First-principles data

## rhombohedral LuN₃H₆ (space group R3̄c)
HSE06 results
calculated band gap: 4.82 eV